Calculated properties

bare Co(0001), surface Co atom (bonded to H and 9 Co, and to C of the adsorbate; level with the adsorbate-free surface's top heavy atom; one of 2 alike) beside intact adsorbed MgCp2, coverage 1.19 per nm² / r2SCAN+rVV10 (remark: partly dissociated, with a bond stretched by over 18%; at best metastable, as a reacted form is lower) / bond length Co-H: 1.85 Å / shortest bond length Co-Co: 2.37 Å / longest bond length Co-Co: 2.55 Å / bond length Co-C (to the adsorbate): 2.37 Å
a single Zn adatom on Ag(100) / transition-state theory on PBEsol with r2SCAN+rVV10's prefactor (remark: the same calculation in r2SCAN+rVV10 missed its lab check on barriers; the prefactor is assumed, and may be tenfold off) / rate per path of exchange with a surface atom (25 °C): 1700 s⁻¹ / rate per path of exchange with a surface atom (100 °C): 130000 s⁻¹ / rate per path of exchange with a surface atom (250 °C): 1.9e+07 s⁻¹ / rate per path of exchange with a surface atom (400 °C): 3e+08 s⁻¹
bare RuAl(110), ordered monolayer of the alkyne C6H10 (R-C≡CH → RCC* + ½ H2, R = butyl), 3.19 molecules per nm², 2 per cell / optB88-vdW on rev-vdW-DF2 geometries (remark: not checked against measurements; r2SCAN+rVV10's magnetism here may be an artefact; noisy by about 0.05 eV) / work function of the uncoated surface: 4.92 eV
CF adsorbed on α-cristobalite SiO2(101) with a mixed termination of 2.4 trimethylsiloxy and 2.4 OH nm⁻², coverage 0.61 per nm², intact / r2SCAN+rVV10 (remark: distant slab atoms move, so it may depend on the cell's size; one of several forms of this termination; at best metastable, as a reacted form is lower in r2SCAN+rVV10) / net Bader charge on the adsorbate: 0.00 e / vacuum level shift on adsorption: -0.06 eV / magnitude of the adsorbate's Hirshfeld spin moment: 0.91 μB
excess Nb atom in non-crystalline Ni55W45, relaxed from the largest voids, mean over sites / PBEsol on r2SCAN geometries (remark: not checked against measurements; a learned potential made the glass) / solution energy (against bulk Nb): 0.01 eV
CHC(O)O on the (100) surface of rhodium / rev-vdW-DF2 (remark: this method missed its lab check) / formation energy (against CH4(g), H2O(g) and H2(g)): 2.52 eV
Al vacancy near the interface of SiO2 on the polar faces of Al0.25Ga0.75N, 1.4 Å into the Al0.25Ga0.75N from interface 2, the N face, (000-1), of Al0.25Ga0.75N against SiO2, at a site bonded to 4 N, Fermi level at the VBM of Al0.25Ga0.75N, against fcc Al / HISS (remark: one site in one model; a hybrid's energy for a metal is a doubtful reference; not checked against measurements) / formation energy (charge -1): 11.42 eV / formation energy (charge -2): 13.91 eV / formation energy (charge -3): 17.38 eV
isolated Pt adatom on W(110) under 3% biaxial tensile strain / r2SCAN+rVV10 / distance to the nearest W atom (at its lowest site): 2.52 Å / height above the clean surface's outermost atom (at its lowest site): 1.83 Å / Bader charge (at its lowest site): -0.85 e / magnitude of its Hirshfeld spin moment (at its lowest site): 0.00 μB
Ar solute at the CSL-matched Cu(111)‖Ru(0001) interface, one solute atom per 0.72 nm², matched at 13:12 surface cells, rotated by 16.1°, Ru strained by -2.7% and -2.7% / r²SCAN (remark: not checked against measurements; an idealized interface, with no sites tried inside the Ru; the conductor would break within itself first) / free-surface segregation energy from a substitutional site in bulk Cu (negative if bound) (solute on the Cu fracture surface): -6.03 eV
the reaction HfCp(NH)Cl* → Hf(HCl)CpN* on Hf/N-terminated HfN(100) / r2SCAN+rVV10//rev-vdW-DF2 (remark: the same calculation in rev-vdW-DF2 missed its lab check; probably too high; no saddle, and the path may rise further; a reactant or product has no intact minimum) / energy of the proposed path's top above the adsorbed reactant: 3.86 eV
hydroxylated rutile SnO2(110) with 4.7 terminal OH and 4.7 bridging OH per nm², reaction O-H* + Sn(tBu)(NMe2)3 → O-Sn(tBu)(NMe2)2* + HNMe2 (first ligand exchange), 1.29 nm² cell / RPBE//r2SCAN+rVV10 (remark: not checked against measurements; sensitive to the slab's thickness) / adsorption energy before reaction (negative if bound): 0.42 eV / reaction energy (from the separated reactants to the separated products): 0.02 eV / reaction energy (from the separated reactants to the separated products, at the best site found): -0.01 eV / reaction energy (from the separated reactants to the adsorbed products, before desorption): 0.40 eV / desorption energy of the gaseous product: -0.38 eV
zinc-blende GaAs, arsenic-site vacancy adjacent to gallium-site zinc, net spin 1 μB at charge +1 and 0 μB at charge 0, in a metastable form at charge 0 / r²SCAN (remark: one charge is never the lowest (negative U); one vibration describes it poorly; one charge would lose its carrier to a band; from an extrapolated curve; such values missed their lab check) / Huang Rhys factor (charge +1, from the geometry of charge 0): 65